Q: What does r²SCAN ΔSCF on r²SCAN+rVV10 geometries give for an N atom (bonded to 3 C, and to Si of the surface) of intact adsorbed NMe3 on amorphous SiO2 with 4.1 F per nm² (coverage 0.69 per nm²) (remark: its lab check passed, but had no case like this; one small patch, and a learned potential made the glass; the surface is metastable, as it has a lower form)?
A: The N 1s BE (vs. E_vac of the adsorbate-free surface, one-point calibration to experiment) is 406.71 eV.

Q: What does PBEsol ΔSCF on r²SCAN+rVV10 geometries give for an N atom (in C6H18N3Zr; bonded to 2 C and Zr, and to Ge of the surface) of the adsorbed product of the step Zr(NMe2)4 → Zr(NMe2)3* + NMe2* on clean Ge(100)-p(2×2) with buckled dimers (θ = 0.78 nm⁻²) (remark: its lab check passed, but had no case like this; the product may have lower forms)?
A: The N 1s BE (vs. E_vac of the adsorbate-free surface, one-point calibration to experiment) is 404.01 eV.

Q: What does r²SCAN ΔSCF on r²SCAN+rVV10 geometries give for an N atom (in C2H5N; bonded to 2 C, and to 2 Co of the surface) of the adsorbed product of the step NMe2* → MeN=CH2* + H* (earlier: NMe2 is adsorbed alone) on clean Co(0001) surface (θ = 1.19 nm⁻²) (remark: its lab check passed, but had no case like this; the product may have lower forms)?
A: The binding energy of the N 1s photoemission line (zero at the Fermi level, calibrated using one measured line) is 398.21 eV.

Q: What does PBEsol ΔSCF on r²SCAN+rVV10 geometries give for an N atom (bonded to H, N and C; donating an H bond to O) of intact adsorbed benzotriazole on hydroxylated m-ZrO₂(1̄11) at a bridging OH coverage of 4.5 nm⁻² (θ = 0.75 nm⁻²) (remark: its lab check passed, but had no case like this; at best metastable, as a reacted form is lower; a bond of the surface opens)?
A: The N 1s BE (vs. E_vac of the adsorbate-free surface, one-point calibration to experiment) is 405.44 eV.

Task: estimate the r²SCAN ΔSCF on r²SCAN+rVV10 geometries result for an N atom (in C8H23HfN4; bonded to 2 C and Hf, and to C of the surface) of reacted Hf(NMe2)4 (split into C8H23HfN4 (on C) and H (on C)) on bare diamond(100), with symmetric dimers (2×1) (coverage 0.99 per nm²) (remark: its lab check passed, but had no case like this; other products may be lower).
Answer: N 1s BE (vs. E_vac of the adsorbate-free surface, one-point calibration to experiment) 404.84 eV

Task: estimate the r²SCAN ΔSCF on r²SCAN+rVV10 geometries result for a surface N atom (bonded to 4 Si; 1.9 Å below the adsorbate-free surface's top heavy atom) beside intact adsorbed Hf(NMe2)4 on bare β-Si₃N₄ (101̄0) surface (θ = 0.76 nm⁻²) (remark: its lab check passed, but had no case like this; at best metastable, as a reacted form is lower; a bond of the surface opens).
Answer: N 1s BE (vs. E_vac of the adsorbate-free surface, one-point calibration to experiment) 404.12 eV, N 1s relative binding energy (substrate line set to zero) 0.60 eV, initial-state term of ΔE_B(N 1s) relative to the substrate line 1.06 eV and screening component of the substrate-referenced nitrogen 1s binding-energy shift -0.46 eV

Q: What does PBEsol ΔSCF on r²SCAN+rVV10 geometries give for an N atom (in C2H8AlN2; bonded to H, N and Al; accepting 2 H bonds from N, donating an H bond to N) of the adsorbed product of the step N-AlEt2* + N2H4 → N-AlEt(NHNH2)* + C2H6 (earlier: AlEt3 monomer binds at N-H and loses Et as C2H6) on AlN(101̄0) with coadsorbed NH₂ and H, one on each first-layer Al and N atom, respectively (θ = 1.08 nm⁻²) (remark: its lab check passed, but had no case like this; the product may have lower forms)?
A: The N 1s BE (vs. E_vac of the adsorbate-free surface, one-point calibration to experiment) is 402.31 eV and the N 1s relative binding energy (substrate line set to zero) is 1.37 eV.

Q: What does HSE06 ΔSCF on r²SCAN+rVV10 geometries give for an N atom (in C9H17HfN2; bonded to 2 C and Hf; N-C 1.45 to 1.46 Å, N-Hf 2.04 Å) of reacted HfCp(NMe2)3 (split into C9H17HfN2 (on O) and C2H6N (on Sn)) on bare SnO₂ rutile (110) surface (θ = 0.78 nm⁻²) (remark: its lab check passed, but had no case like this; other products may be lower)?
A: The N 1s BE (vs. E_vac of the adsorbate-free surface, one-point calibration to experiment) is 403.90 eV.

Q: What does r²SCAN ΔSCF on r²SCAN+rVV10 geometries give for an N atom (bonded to 2 C, and to Al of the surface) of intact adsorbed pyridine on Al₂O₃ (amorphous, bare surface) (θ = 0.90 nm⁻²) (remark: one small patch, and a learned potential made the glass; a bond of the surface opens; less sure, as electrons probably drifted into a level that the hole pulls down)?
A: The N 1s BE (vs. E_vac of the adsorbate-free surface, one-point calibration to experiment) is 406.75 eV.

Task: estimate the PBEsol ΔSCF on r²SCAN+rVV10 geometries result for an N atom (in C6H4N3; bonded to N and C) of reacted benzotriazole (split into C6H4N3 (on Hf) and H (on O)) on bare monoclinic HfO2(-111) (coverage 0.76 per nm²) (remark: its lab check passed, but had no case like this; other products may be lower).
Answer: N 1s BE (vs. E_vac of the adsorbate-free surface, one-point calibration to experiment) 404.24 eV